When the reaction AlMe3 → AlMe2* + Me* (dissociative adsorption) on bare monoclinic WO3(001) (1.08 nm² cell) is calculated with rev-vdW-DF2//r2SCAN+rVV10 (remark: r2SCAN+rVV10 missed its lab check on barriers), the energy of the transition state above the separated reactants is -0.35 eV and the reverse activation energy from an intermediate is 0.43 eV.